First-principles data

LuAP (LuAP) / r2SCAN meta-GGA / calculated band-gap energy: 6.77 eV
ScVO3 (space group Pnma, no. 62) / HSE06 hybrid DFT / calculated band-gap energy: 2.71 eV